First-principles data

| compound | symmetry | functional | calculated minimum direct gap minus fundamental gap from G0W0 with spin-orbit coupling [eV] |
|---|---|---|---|
| monoclinic As3Ge2Mg2P | C2, monoclinic | G0W0@r2SCAN (with r2SCAN's spin-orbit coupling added) | 0.00 |
| monoclinic O7Sc2Ti2 | C2/m, monoclinic | G0W0@r2SCAN | 0.11 |
| tetragonal AgInS4Zn2 | I-4, tetragonal | G0W0@r2SCAN (with r2SCAN's spin-orbit coupling added) | 0.00 |
| Mg2ZnO3 | P-3m1 | G0W0@r2SCAN (with r2SCAN's spin-orbit coupling added) | 0.12 |
| zinc-blende indium phosphide | - | G0W0@r2SCAN (with r2SCAN's spin-orbit coupling added) | 0.00 |
| tetragonal BeHgTe2 | I-42d, tetragonal | G0W0@r2SCAN (with r2SCAN's spin-orbit coupling added) | 0.00 |
| Ag2CdSiTeSe3 | Cm | G0W0@r2SCAN (with r2SCAN's spin-orbit coupling added) | 0.00 |
| orthorhombic Cd4SeTe3 | Pmm2, orthorhombic | G0W0@r2SCAN (with r2SCAN's spin-orbit coupling added) | 0.00 |
| MgGeAs2 | I-42d | G0W0@r2SCAN (with r2SCAN's spin-orbit coupling added) | 0.00 |
| chalcopyrite silver aluminum sulfide | I-42d, tetragonal | G0W0@r2SCAN (with r2SCAN's spin-orbit coupling added) | 0.00 |